Calculated properties

Q: What does hybrid DFT (HSE06) give for a defect pair of N on a lattice site and Al on a lattice site (NC–AlC) in cubic diamond (carbon) (charge +1, spin 1/2, about Cs symmetry, nucleus: C with 4 C at 1.52 to 1.55 Å, 2.36 Å from the atom with the most spin, mean of 2 alike, the lower in isotropic coupling's size of 2 such) (remark: probably depends on the cell's size)?
A: The A(¹³C) principal value (smallest in magnitude) is 3.67 MHz, the middle principal component of the carbon-13 HFC tensor (ordered by magnitude) is 3.92 MHz, the largest-magnitude principal value of the ¹³C hyperfine tensor is 13.6 MHz and the core-polarization contribution to the ¹³C isotropic hyperfine coupling constant is -3.47 MHz.

Task: estimate the hybrid DFT (HSE06) result for B on Si's site next to C on Si's site in 4H-SiC [P63mc] (4H polytype, charge 0, spin 1/2, on the quasi-cubic site of Si and the quasi-cubic site of Si, about C1 symmetry, nucleus: C with 1 C at 1.67 Å and 3 Si at 1.92 to 1.94 Å, 2.53 Å from the atom with the most spin).
Answer: A(¹³C) principal value (smallest in magnitude) 42.9 MHz, middle principal component of the carbon-13 HFC tensor (ordered by magnitude) 43.1 MHz, largest-magnitude principal value of the ¹³C hyperfine tensor 60.0 MHz and core-polarization contribution to the ¹³C isotropic hyperfine coupling constant -4.98 MHz